Relaxed structures from a DFT study of amorphous Ru36Ta24C40; melt-quenched

They can include metastable forms, forms that only their symmetry keeps from distorting, and reference structures, such as a clean host or a free molecule. Many lattices were held, and may come from another functional. Learned potentials proposed many of the starting structures, and made any amorphous part.

A cell of the glass (56 C, 50 Ru and 34 Ta atoms), relaxed in PBEsol with its volume free:
140
Lattice="11.7797 0 0 0 11.7797 0 0 0 11.7797" pbc="T T T"
C 7.435 4.462 0.052
Ta 3.23 9.17 0.064
C 3.749 2.711 0.237
Ta 9.465 9.394 0.207
C 8.402 7.552 0.32
Ta 1.329 3.105 0.439
Ta 3.046 0.485 0.545
C 4.634 10.782 0.507
Ru 9.376 0.503 0.637
C 11.231 3.997 0.727
Ru 0.308 0.274 0.834
C 8.011 10.874 0.841
Ta 6.244 9.352 0.873
Ru 9.282 4.274 1.04
C 1.759 10.608 1.011
Ta 5.564 3.707 1.08
C 4.6 5.653 1.057
Ta 6.928 6.235 1.053
Ta 6.042 0.427 1.276
Ta 2.318 6.377 1.312
C 4.272 1.944 1.448
C 8.862 2.234 1.662
C 0.188 6.8 1.773
Ta 9.819 7.007 1.978
C 2.872 8.299 1.99
Ta 0.594 8.865 2.017
C 0.911 1.62 2.169
Ru 10.85 2.537 2.209
Ru 4.793 7.44 2.158
C 10.057 9.15 2.286
C 2.205 4.307 2.36
C 8.253 5.347 2.51
Ta 4.009 10.098 2.629
Ru 7.534 3.338 2.716
Ru 8.189 10.314 2.726
C 6.151 10.501 2.701
Ru 2.647 2.388 2.801
Ru 1.71 11.478 2.939
Ta 0.258 5.076 2.961
Ru 4.034 4.963 3.095
Ru 10.804 10.87 3.066
Ru 5.166 2.348 3.297
Ru 9.689 4.631 3.656
Ru 6.607 5.932 3.724
C 2.015 9.665 3.654
Ta 8.874 1.073 3.771
C 4.816 6.73 4.04
Ta 6.407 8.694 4.019
C 6.905 1.929 4.148
Ta 2.914 7.766 4.133
C 9.466 6.666 4.231
Ta 0.422 1.721 4.314
C 10.242 2.721 4.257
Ta 9.595 8.809 4.363
Ta 5.712 11.725 4.47
C 4.088 3.508 4.621
Ru 2.011 4.11 4.654
C 1.206 6.145 4.676
C 8.049 7.126 4.654
C 4.565 9.64 4.66
Ru 0.546 9.312 4.946
C 0.737 11.423 4.858
Ru 6.307 3.8 5.144
Ta 2.896 10.785 5.404
Ru 7.825 10.579 5.526
Ru 3.145 1.851 5.624
Ru 11.158 6.796 5.557
Ru 10.543 11.387 5.563
C 2.22 6.198 5.658
Ru 11.302 4.085 5.751
C 8.785 0.513 5.914
Ta 4.355 5.789 5.873
Ta 8.626 5.357 5.953
C 1.217 2.707 6.099
C 4.378 3.542 6.052
Ru 7.058 1.47 6.202
Ta 9.648 2.435 6.467
Ru 7.744 7.966 6.547
Ru 5.165 9.354 6.512
C 7.703 3.423 6.586
C 5.709 7.309 6.653
C 0.524 8.176 6.665
Ru 2.637 8.51 6.817
Ta 0.771 0.566 6.91
Ru 10.298 9.057 6.856
C 2.878 0.409 7.082
C 9.631 6.965 7.06
Ru 4.873 0.194 7.158
Ru 2.598 3.945 7.244
C 8.335 9.715 7.244
C 0.645 4.633 7.296
C 4.435 7.508 7.381
Ru 1.382 6.394 7.571
C 10.948 10.883 7.601
Ta 5.592 3.435 7.793
Ru 8.923 11.634 7.843
Ru 6.593 6.01 7.884
Ru 0.229 2.742 8.046
Ta 10.543 5.255 8.258
C 4.9 10.32 8.304
Ru 8.249 3.913 8.526
Ru 6.855 9.834 8.519
Ta 2.487 10.573 8.549
C 0.347 10.864 8.474
C 9.954 2.604 8.631
C 5.126 1.461 8.704
Ta 3.013 1.803 8.755
Ru 4.122 5.844 8.759
Ru 9.413 7.694 8.904
Ta 0.381 8.474 8.851
Ru 7.084 1.293 9.019
C 3.73 3.897 9.078
C 8.157 5.945 9.055
Ru 4.227 8.63 9.089
C 9.355 1.396 9.277
Ru 1.482 4.552 9.644
Ru 10.423 10.278 9.602
C 0.345 6.31 9.694
C 8.584 9.465 9.836
C 10.77 6.71 9.976
C 2.145 8.935 10.001
C 0.899 2.699 10.058
C 2.718 0.19 10.165
Ta 0.617 0.619 10.152
Ru 6.37 4.99 10.198
Ta 7.102 7.838 10.236
Ta 4.912 11.481 10.156
Ru 5.111 2.602 10.373
Ru 10.723 3.4 10.501
Ru 2.069 7.014 10.533
C 9.759 1.544 10.65
Ru 7.576 10.934 10.723
Ru 8.984 5.892 10.835
C 6.404 1.02 10.987
Ta 3.624 4.708 11.116
Ru 4.817 7.114 11.207
Ta 7.876 2.495 11.264
C 10.814 11.107 11.349
Ru 0.553 9.66 11.373
Ru 11.65 5.812 11.773

A cell of the glass (56 C, 50 Ru and 34 Ta atoms), relaxed in PBEsol with its volume free:
140
Lattice="11.8066 0 0 0 11.8066 0 0 0 11.8066" pbc="T T T"
Ru 2.805 3.189 0.062
C 1.683 1.442 0.205
C 4.805 2.903 0.233
Ta 7.509 6.736 0.333
Ru 3.05 10 0.327
C 10.903 2.591 0.391
C 8.043 4.394 0.44
C 2.539 5.104 0.427
Ta 4.894 5.059 0.411
Ta 2.037 7.157 0.355
Ta 6.889 2.469 0.468
Ru 0.444 4.654 0.786
C 3.77 8.105 0.919
Ta 8.415 9.423 1.211
Ta 11.096 7.595 1.344
Ta 3.471 0.924 1.376
Ru 9.956 11.654 1.539
Ru 9.578 5.398 1.642
Ru 9.302 2.631 1.672
C 10.486 9.68 1.689
Ta 0.68 10.435 1.685
C 6.129 6.124 1.81
Ta 0.676 2.092 1.909
C 8.854 7.318 1.852
Ta 5.585 8.338 1.887
C 1.104 8.255 2.031
C 6.638 10.355 1.951
Ru 7.382 0.429 2.061
C 2.853 10.895 2.304
Ru 4.731 3.122 2.375
Ru 7.196 4.372 2.466
C 5.459 1.197 2.69
Ta 2.433 4.606 2.66
Ru 4.914 10.924 2.727
C 11.581 0.373 2.755
Ta 2.888 8.847 2.843
C 2.708 2.339 2.932
C 9.024 3.924 3.2
Ru 7.358 7.009 3.246
Ru 4.995 5.64 3.326
C 10.753 6.488 3.29
Ta 11.243 4.443 3.472
C 3.045 6.591 3.531
Ru 9.593 8.2 3.554
Ta 9.807 1.31 3.731
Ru 0.999 6.964 3.725
C 4.188 7.434 3.73
Ru 1.685 0.032 3.775
Ru 7.164 9.787 3.807
Ru 10.857 10.65 3.939
C 5.944 4.054 4.066
Ru 3.96 1.248 4.23
Ta 6.716 2.099 4.262
Ru 1.417 2.736 4.476
C 1.188 4.897 4.548
C 9.053 9.914 4.548
C 5.2 10.183 4.562
C 11.109 2.6 4.873
C 8.569 7.125 4.878
Ru 1.319 9.432 5.097
Ta 5.649 8.036 5.192
Ru 9.289 3.762 5.279
C 2.302 4.564 5.293
C 0.432 11.198 5.296
C 0.221 7.861 5.381
C 3.03 11.644 5.366
C 8.445 1.771 5.463
Ta 4.374 3.835 5.532
Ta 7.135 5.412 5.51
Ru 3.019 7.347 5.515
C 5.712 0.671 5.599
Ta 10.399 6.417 5.655
Ru 8.821 11.499 5.685
C 5.156 1.97 5.86
C 0.055 2.223 6.004
Ru 3.805 9.834 5.974
Ru 8.269 8.737 6.093
Ru 6.313 10.681 6.183
Ru 1.452 0.774 6.344
Ta 10.782 9.646 6.473
C 9.025 5.126 6.764
C 6.788 7.275 6.804
Ru 7.119 1.435 6.993
C 5.86 4.447 6.98
C 4.01 6.519 6.963
C 10.295 11.587 7.034
Ta 9.87 1.858 7.06
Ta 4.226 0.579 7.302
Ru 2.647 5.131 7.261
Ru 0.886 7.828 7.268
Ru 7.774 3.883 7.683
C 4.879 10.333 7.712
Ru 0.504 2.931 7.828
C 11.248 6.502 7.84
Ru 2.238 10.425 7.87
Ta 8.42 6.789 8.041
C 9.004 8.892 7.992
Ru 6.064 8.762 8.092
C 0.381 9.624 8.126
C 2.123 0.736 8.223
Ru 5.539 6.155 8.171
Ru 3.446 7.937 8.295
Ta 10.438 4.543 8.406
C 8.287 0.833 8.493
Ta 11.784 11.767 8.511
C 5.635 1.406 8.742
Ru 9.142 10.821 8.654
Ta 5.173 3.614 8.796
C 1.73 4.277 8.873
Ru 2.823 2.595 8.95
Ru 10.715 8.386 8.956
Ru 6.559 11.401 9.043
C 8.722 3.483 9.436
Ta 0.737 6.24 9.524
Ru 4.24 10.202 9.635
Ru 9.902 1.717 9.666
Ru 7.257 2.089 9.736
C 2.717 7.204 10.046
Ta 7.888 8.87 10.046
Ta 1.543 9.043 9.957
Ru 3.221 5.223 10.124
C 5.282 5.613 10.103
C 8.169 6.702 10.126
C 10.186 11.628 10.198
Ta 2.31 0.274 10.326
Ru 7.216 4.808 10.294
Ta 0.562 3.026 10.494
Ru 4.829 1.425 10.617
C 11.26 4.949 10.557
Ta 4.727 7.908 10.747
Ru 10.069 6.569 10.841
C 11.787 7.804 10.988
Ru 9.712 3.895 11.124
Ta 10.673 9.796 11.19
Ru 8.419 11.708 11.232
C 4.117 11.486 11.283
Ru 11.69 0.629 11.374
C 1 10.566 11.369
Ta 6.074 10.71 11.674
C 6.624 8.614 11.754

A cell of the glass (56 C, 50 Ru and 34 Ta atoms), relaxed in PBEsol with its volume free:
140
Lattice="11.8325 0 0 0 11.8325 0 0 0 11.8325" pbc="T T T"
Ta 3.49 7.477 0.031
Ru 7.715 11.827 0.179
Ta 11.831 11.806 0.281
Ru 9.681 1.728 0.419
C 3.259 2.999 0.455
Ru 4.044 1.159 0.593
Ru 9.335 4.553 0.613
C 5.05 5.992 0.576
C 5.188 8.913 0.583
C 2.259 0.02 0.74
C 8.127 2.909 0.827
Ta 6.653 4.588 0.829
Ru 1.86 9.746 0.781
C 11.701 9.669 0.84
Ta 11.648 3.168 1.276
C 11.621 6.509 1.273
Ru 6.414 7.304 1.367
Ta 9.578 10.135 1.446
Ru 5.447 10.86 1.368
Ru 6.438 1.813 1.549
Ru 1.782 5.89 1.482
C 11.133 5.203 1.593
C 8.156 6.044 1.604
C 7.429 10.346 1.593
C 2.35 7.937 1.791
Ru 2.351 3.209 2.222
Ru 9.263 7.59 2.337
Ru 4.192 8.698 2.34
C 5.5 3.475 2.402
Ta 4.518 5.346 2.578
Ta 0.276 8.113 2.57
Ru 8.691 2.835 2.733
Ru 0.157 10.725 2.722
Ru 2.773 11.565 2.66
C 5.721 0.42 2.869
Ru 10.596 1.17 2.996
C 0.558 2.268 3.042
C 2.463 4.977 3.141
Ta 7.841 0.041 3.17
Ru 4.504 1.915 3.279
C 2.523 1.554 3.386
Ta 7.283 8.887 3.357
C 10.022 10.966 3.378
Ta 10.17 5.213 3.578
Ru 7.42 6.056 3.571
Ru 2.506 7.005 3.743
C 10.574 7.279 3.954
C 8.346 4.325 4.08
Ta 4.815 10.684 4.111
Ru 0.942 0.704 4.304
C 8.891 1.492 4.326
C 3.589 8.628 4.342
Ta 6.371 3.585 4.414
Ru 5.205 7.433 4.401
C 5.57 5.477 4.468
Ru 10.576 9.272 4.455
Ta 1.769 9.725 4.593
Ru 11.741 3.162 4.687
C 7.028 10.451 4.655
Ru 0.36 6.813 5.098
C 7.105 7.427 5.135
C 5.278 1.895 5.197
Ta 2.596 4.374 5.243
Ta 10.172 0.033 5.518
Ru 3.362 1.146 5.453
Ta 9.166 3.168 5.592
Ta 9.146 7.301 5.625
C 6.435 11.242 5.625
C 0.619 4.868 5.66
C 3.222 10.984 5.746
C 11.734 1.507 5.892
Ru 7.239 1.27 6.038
C 11.483 10.105 6.037
Ru 4.096 9.198 6.22
Ru 3.303 6.78 6.316
Ta 6.768 9.13 6.448
Ru 10.65 5.055 6.517
C 2.675 2.661 6.582
Ta 6.095 5.913 6.589
C 4.103 5.025 6.725
Ta 1.216 11.375 6.801
Ta 4.765 3.096 6.968
Ru 9.75 9.416 7.014
C 8.625 0.039 7.125
Ta 5.029 11.594 7.087
C 11.438 1.062 7.247
Ta 0.618 8.432 7.199
Ta 0.703 3.012 7.354
Ru 1.128 5.844 7.538
C 9.161 6.08 7.468
Ru 7.405 3.449 7.555
C 8.193 10.593 7.569
C 6.319 1.708 7.744
C 7.929 5.422 7.722
Ru 9.58 1.702 7.821
Ru 2.856 1.331 8.118
C 2.531 7.424 8.064
C 4.946 9.775 8.178
Ru 4.948 7.754 8.292
Ru 7.85 7.373 8.373
C 11.622 4.63 8.48
C 5.177 1.472 8.567
C 10.919 8.743 8.555
Ru 2.768 9.442 8.556
Ta 3.603 5.527 8.775
C 1.824 11.308 8.803
Ru 6.906 9.915 9.036
Ta 10.705 6.552 9.05
C 8.525 2.831 9.181
Ta 0.201 0.867 9.32
Ta 8.637 0.078 9.537
C 1.852 2.387 9.494
Ru 8.11 4.887 9.739
Ru 1.543 4.292 9.771
Ru 9.464 9.228 9.797
Ta 10.527 3.468 9.935
C 5.031 4.48 9.897
Ru 1.514 7.325 9.865
C 7.578 8.338 10.042
Ta 0.399 9.803 10.001
Ta 4.088 2.529 10.133
Ru 5.559 0.127 10.174
C 10.483 11.139 10.321
Ta 5.955 6.486 10.421
C 6.298 4.27 10.488
Ru 4.729 9.442 10.481
Ta 2.927 11.35 10.58
C 9.821 5.468 10.666
C 2.578 9.091 10.681
Ru 7.376 2.528 10.854
C 11.44 1.961 11.169
C 2.026 5.85 11.187
Ru 11.82 5.506 11.385
C 5.788 1.487 11.502
Ru 1.694 1.979 11.515
Ta 8.675 7.115 11.51
C 9.709 11.625 11.541
Ru 3.661 4.769 11.559
Ru 7.039 9.337 11.688
Ru 11.014 8.006 11.817
